Computed values

ωB97X-D3(BJ) predicts that gaseous FNO (name: nitrosyl fluoride) has a N-O distance of 1.130 Å, a N-F distance of 1.481 Å and a F-N-O angle of 110 degrees.
harmonic transition-state theory on RPBE//rev-vdW-DF2 predicts that the reaction RuCl2(CO)3* + Si* → RuCl(CO)3* + SiCl* on Ru/Si-terminated CsCl-type RuSi(110) has a log10 of the forward rate constant in s⁻¹ (200 °C, per site at unit coverages) of 8.5, a log10 of the forward rate constant in s⁻¹ (300 °C, per site at unit coverages) of 9.2, a log10 of the forward rate constant in s⁻¹ (400 °C, per site at unit coverages) of 9.7 and a log10 of the backward rate constant in s⁻¹ (300 °C, per site at unit coverages) of -1.6.
ωB97X-D3(BJ) gives gaseous AlMe2(iPr)⁻ (doublet, anion of: isopropyldimethylaluminium) (remark: the ion is at best metastable) a shortest Al-C distance (center to ligand) of 2.015 Å, a longest Al-C distance (center to ligand) of 2.025 Å, a smallest C-Al-C angle of 109 degrees and a largest C-Al-C angle of 111 degrees.
HSE06-D3(BJ)//r2SCAN+rVV10 gives the reaction O-H* + MoO2Cl2 → O-MoO2Cl* + HCl at a full inhibitor layer of ethanol (bound by EtOH + OH* → C2H5O* + H2O; 3.4 per nm²), less one molecule per cell, on amorphous WO<sub>3</sub> with 4.1 × 10¹⁴ OH/cm² (model of W native oxide) (1.46 nm² cell) (remark: not checked against measurements; from a constrained structure, not a true saddle; one patch of a glass that a learned potential made) a transition-state energy (relative to the separated reactants) of 0.03 eV, an activation barrier (from the adsorbed state) of 0.89 eV and a shift of the transition-state energy by the inhibitor (inhibited less uninhibited surface, each at its best site) of 0.35 eV.
ωB97X-D3(BJ) gives gaseous BCl(NMe2) (name: chloro(dimethylamido)boron) a B-Cl distance of 1.758 Å, a B-N distance of 1.379 Å and a Cl-B-N angle of 126 degrees.
LDA gives a rutile (001) TiO<sub>2</sub>/SnO<sub>2</sub> SL (7 and 1 cation planes in turn, stress-free, space group Pmna, the ideal rutile cell's axes a ≤ b) (remark: not checked against measurements) a lattice constant a of 4.576 Å, a lattice constant b of 4.576 Å, a lattice constant c of 2.955 Å and a volume per formula unit of 30.93 Å³.
r2SCAN predicts that an O atom (bonded to 3 In and 1 Zn; 2.96 Å from the defect) at an O vacancy holding one H (charge +1; as H on metal; the missing O was bonded to 2 In, 1 Ga and 1 Zn; nearest metals Ga at 2.0 Å, Zn at 2.2 Å, In at 2.4 Å, In at 2.6 Å and In at 2.8 Å) in a-InGaZnO (In:Ga:Zn = 4:1:1) (remark: such values missed their lab check; a learned potential made the glass) has a quadrupole coupling C_Q of ¹⁷O of -1.94 MHz and a field-gradient asymmetry η of 0.88.
r2SCAN+rVV10 predicts that one Kr atom in amorphous SiOCN with 11 at.% H (Si<sub>40</sub>O<sub>40</sub>N<sub>18</sub>C<sub>10</sub>H<sub>14</sub> model) (at one cell's bottleneck, in a ring of 11 Si, 2 C, 2 N and 7 O atoms, centred 2.29 Å from the nearest atom of the undisturbed glass, closest contact Kr to H 2.47 Å) (remark: not checked against measurements; the glass is a bond-switching model) has a barrier to permeation (highest point of the easiest path through the glass, relative to the free gas) of 0.54 eV, a barrier to diffusion (highest point of the easiest path through the glass, relative to the lowest site) of 0.86 eV and a zero-point correction to the barrier to permeation of 0.02 eV.
RPBE//rev-vdW-DF2 gives NO-covered Co/Si-terminated CoSi<sub>2</sub>(110) (1.21 nm² cell) (remark: not checked against measurements; a forced packing, past saturation) a mean adsorption energy per adsorbate (negative if bound) (12.4 per nm²) of -1.00 eV.
DD-RSH-CAM gives the point defect B<sub>P</sub> in ZB InP (remark: a further charge may be stable) a highest stable charge of 0.00 e and a lowest stable charge of -2 e.
RPBE//r2SCAN+rVV10 predicts that the etch step (*O)2SiF2 + HF(g) + HF(g) → (*O)SiF3 + *OH + HF(g) (HF breaking the Si-O back bond, with a second HF as the proton's relay; once the site has reacted with 1 HF) on amorphous SiO<sub>2</sub> surface with 1.4 free OH/nm² (at the Si that starts bonded to F at 1.58, F at 1.58, O at 1.59 and O at 1.60 Å, whose 1.60 Å bond breaks, 1.45 nm² cell) (remark: not checked against measurements; a lower adsorbed state, with the proton already passed, may exist; one patch of a glass that a learned potential made; one site of one small amorphous model; the surface is metastable, as it has a lower form) has a co-adsorption energy of both molecules before reaction (negative if bound) of -0.35 eV.
ωB97X-D3(BJ) predicts that the transition state of the gas-phase silylation SiHCl3 + SiHCl3 → SiHCl2SiCl3 + HCl (singlet path) has a H-Cl distance (forming bond) of 1.66 Å and a H-Cl Mayer bond order (forming bond) of 0.31.
RPBE//rev-vdW-DF2 predicts that the reaction 2 Co(CH2CHCH2)(CO)3(g) + 9 AlH3(N(CH3)3)(g) → Co2Al9(s) + 9 N(CH3)3(g) + 2 CH3CHCH2(g) + 6 CO(g) + 25/2 H2(g) (remark: this method missed its lab check, putting depositions too far uphill) has an electronic reaction energy of -2.13 eV, a reaction free energy with each gas at 1 bar (200 °C) of -13.92 eV, a reaction free energy with each gas at 1 bar (300 °C) of -16.22 eV and a reaction free energy with each gas at 1 bar (400 °C) of -18.52 eV.
B2GP-PLYP-D3(BJ)//ωB97X-D3(BJ) predicts that the gas-phase reaction e + Si<sub>2</sub>HCl<sub>5</sub> → Si(SiCl<sub>3</sub>)Cl<sub>2</sub> + H⁺ + 2e (parent molecule: pentachlorodisilane) (remark: not checked against measurements) has a thermochemical threshold energy at 0 K of 17.22 eV.
r2SCAN gives oxygen vacancy in amorphous In–Zn–O (In:Zn = 2:1) (mean over sites) (remark: a learned potential made the glass; probably too shallow; leaves out levels buried in the valence band, so may be too shallow; some of its traps are shallow in r2SCAN, and may ionise in a larger cell) a filled Kohn-Sham defect level relative to the conduction band minimum (charge 0) of -0.32 eV.
binary-encounter-Bethe (BEB) theory on Hartree-Fock orbitals with an ωB97M-V threshold predicts that gaseous Cu(C2H4) (name: (ethylene)copper) (remark: not checked against measurements; Hartree-Fock's electronic state may differ from DFT's) has a total electron-impact ionization cross section at 50 eV of 8.05 Å², a total electron-impact ionization cross section at 70 eV of 8.48 Å², a total electron-impact ionization cross section at 100 eV of 8.37 Å², a total electron-impact ionization cross section at 200 eV of 7.11 Å², a total electron-impact ionization cross section at 500 eV of 4.62 Å² and a total electron-impact ionization cross section at 1000 eV of 2.97 Å².